Computed values

Within DFT (r2SCAN), TiIr2Be (Fm-3m) is found to have an Im ε_inter at ħω = 0.5 eV of 12, an Im ε_inter at ħω = 0.75 eV of 12, an Im ε_inter at ħω = 1 eV of 15, an Im ε_inter at ħω = 1.25 eV of 23, an Im ε_inter at ħω = 1.5 eV of 33 and an Im ε_inter at ħω = 2 eV of 35.

Within DFT (r2SCAN), Y5Ag2Sb (I4/mcm) is found to have an optical absorption per unit volume of a small spherical particle in water between 400 and 700 nm of 26 μm²/μm³ and an optical absorption per unit volume of a small spherical particle in water between 700 and 1350 nm of 6.6 μm²/μm³.

C12H12CoN4O4 (C2/c) was studied in r2SCAN+rVV10, where its electron effective mass for density of states calculations equals 21 mₑ, its effective density of states for electrons at T = 300 K equals 2.4e+21 cm⁻³, its energy separation to the next conduction band of the same spin equals 0.00 eV, its hole density-of-states effective mass equals 13 mₑ, its effective density of states in the valence band at 300 K equals 1.2e+21 cm⁻³ and its spacing between the uppermost valence band and the next one of like spin equals 0.00 eV.

Within r2SCAN+rVV10, Y4SbSe3 (Cmmm) is found to have an Im ε_inter at ħω = 0.5 eV of 62, an Im ε_inter at ħω = 0.75 eV of 24, an Im ε_inter at ħω = 1 eV of 9.1, an Im ε_inter at ħω = 1.25 eV of 4.9, an Im ε_inter at ħω = 1.5 eV of 3.9 and an Im ε_inter at ħω = 2 eV of 2.9.

Within DFT (r2SCAN), bismuth tungstate (Bi2WO6) (P4_2/mnm) is found to have a hydrostatic pressure coefficient of the energy gap of -25.5 meV/GPa, a computed volume deformation potential of the band gap aV of 3.86 eV, a computed aV (lowest direct gap) of 3.08 eV and a bulk modulus (K) of 152 GPa.

Au2ZnGa8 (C2/m) was studied in DFT (r2SCAN), where its D(EF) equals 0.29 per eV per atom.

Within DFT (r2SCAN), Ni2Pt4Cu5 (P2/m) is found to have a worst-axis resistivity scaling figure of merit ρ0 × λ of 36.5 ×10⁻¹⁶ Ω m².

Within r2SCAN+U, Mn(BF4)F (C2/c) is found to have a C11 of 81.6 GPa, a C12 of 4.6 GPa, a C13 of 38.7 GPa, a C22 of 20.9 GPa, a C23 of 10.0 GPa and a C33 of 73.9 GPa.